When beta-Zn2V2O7 (space group C2/m) is calculated with HSE06, the computed band gap is 3.92 eV.